* SrPbTi2O6 (Pmm2), on the lattice of BaPbTi2O6: PBEsol0 calculated energy band gap 4.1 eV [expt.: Pb0.5Sr0.5TiO3 (alloy): optical gap 3.55 eV (film)]